intermetallic Rh2CdHg3 in Cmmm, no. 65 / DFT (PBEsol) / lowest zone-center optical phonon frequency (negative if imaginary) 67.67 1/cm
Sc3GaAl3Ge2 (scandium gallium aluminum germanide) in P-62m, no. 189 / DFT (PBEsol) / lowest zone-center optical phonon frequency (negative if imaginary) 115.5 1/cm / 300 K lattice-scattering resistivity in the basal plane 43.93 micro-ohm cm / ρ_c (phonon-limited, 300 K) 60.44 micro-ohm cm / electron-phonon mass enhancement parameter λ 0.334 / electron mean free path at room temperature 4.915 nm
intermetallic CsK2Bi in Fm-3m, no. 225 / DFT (PBEsol) / lowest zone-center optical phonon frequency (negative if imaginary) 41.16 1/cm
B2 C8 Hg1 N8 in P-3m1, no. 164, under biaxial strain of +3% in the (0001) plane, other dimensions fixed / PET-MAD-S 1.6+D3(BJ) (machine-learned potential) / lowest zone-center optical phonon frequency (negative if imaginary) 59.00 1/cm
Ag2 B1 In1 O4 in I-4, no. 82 / SevenNet-0 (machine-learned potential) / lowest zone-center optical phonon frequency (negative if imaginary) 43.14 1/cm
Au2ZnGeS4 in I-42m / MACE-MPA-0 (machine-learned potential) / lowest zone-center optical phonon frequency (negative if imaginary) -28.22 1/cm
CdZn2Se3 in P3m1, at 4.5 GPa / HISS / lowest zone-center optical phonon frequency (negative if imaginary) 35.32 1/cm
alpha-BeSO4, under 4.5 GPa / DFT (PBEsol) / lowest zone-center optical phonon frequency (negative if imaginary) 208.2 1/cm / lattice thermal conductivity at room temperature, averaged over x, y and z 21.94 W/m·K / lattice thermal conductivity perpendicular to the c axis at room temperature 21.59 W/m·K / lattice thermal conductivity parallel to c (300 K) 22.64 W/m·K / isotropic average of the lattice thermal conductivity tensor at room temperature in the absence of isotopic disorder 22.01 W/m·K
HfTaW2Si2 (hafnium tantalum tungsten silicide) in Fmm2, no. 42 / DFT (PBEsol) / lowest zone-center optical phonon frequency (negative if imaginary) 96.03 1/cm
CrTiCoSi (chromium titanium cobalt silicide) in F-43m, no. 216 / SevenNet-0 (machine-learned potential) / lowest zone-center optical phonon frequency (negative if imaginary) 128.7 1/cm
AuGaSe2 in I-42d, on the lattice of AgGaSe2 / r2SCAN meta-GGA / lowest zone-center optical phonon frequency (negative if imaginary) -27.73 1/cm
B4NP2As in Pm / r2SCAN meta-GGA / lowest zone-center optical phonon frequency (negative if imaginary) 127.7 1/cm
intermetallic WPt3 in Pm-3m, no. 221 / r2SCAN meta-GGA / lowest zone-center optical phonon frequency (negative if imaginary) 95.89 1/cm
CuPS in Pnma / DFT (PBEsol) / lowest zone-center optical phonon frequency (negative if imaginary) 58.33 1/cm
NaLiSrSiO4 in I-4, -1% biaxial strain in the (001) plane / r²SCAN+D4 / lowest zone-center optical phonon frequency (negative if imaginary) 155.4 1/cm / mean clamped-ion dielectric constant 2.818 / orientationally averaged refractive index in the long-wavelength limit 1.679 / n_e − n_o 0.022
RhAuCuZn in Pmmm / SevenNet-l3i5 (machine-learned potential) / lowest zone-center optical phonon frequency (negative if imaginary) 77.13 1/cm